HSE06 predicts that TlAuS2 [C2/c] has a calculated band gap of 1.33 eV.

HSE06 gives Cs2LaCuBr6 [Fm-3m] a net spin moment of 0.00 Bohr magnetons per atom.

r2SCAN+U predicts that FeO(OH) [P2<sub>1</sub>2<sub>1</sub>2<sub>1</sub>, #19] has a calculated minimum direct energy gap of 2.02 eV.

r2SCAN gives Y3Co2Si3 [Cmcm] a net spin moment of 0.00 Bohr magnetons per atom.

r2SCAN+U predicts that KMn5O10 [P-1] has a density of 3.31 g cm⁻³.

r2SCAN gives the praseodymium nickel manganese oxide Pr<sub>2</sub>NiMnO<sub>6</sub> [P2<sub>1</sub>/c, #14] a B<sub>0</sub> of 174 GPa.

PET-MAD, by heating in classical dynamics gives the sodium tungsten molybdenum oxide NaWMoO<sub>6</sub> [P4mm, #99] (temperature: 1200) a first structural phase transition temperature (change in average-structure symmetry, MD with a universal MLIP) of 112 K.

r2SCAN+U predicts that the cobalt iron fluoride CoFeF<sub>6</sub> [P2/m, #10] has a net spin moment of 0.00 Bohr magnetons per atom.

r2SCAN gives the rubidium magnesium hafnium fluoride RbMgHfF<sub>7</sub> [Cmcm, #63] a density of 4.97 g cm⁻³ and a cohesive energy of 5.34 eV atom⁻¹.

r2SCAN+rVV10 predicts that K3InBr4 [Pm-3m] has a net spin moment of 0.00 Bohr magnetons per atom.

PBE gives the tantalum vanadium oxide Ta<sub>2</sub>VO<sub>3</sub> [Imma, #74] a density of 10.73 g cm⁻³, an energy relative to competing phases of 49 meV/atom, a cohesive energy of 7.14 eV atom⁻¹ and a total density of states (TDOS) at E<sub>F</sub> of 0.69 per eV per atom.

HSE06 gives Ba<sub>3</sub>P<sub>2</sub>S<sub>8</sub> [P-3m1, #164] a calculated minimum direct energy gap of 2.99 eV.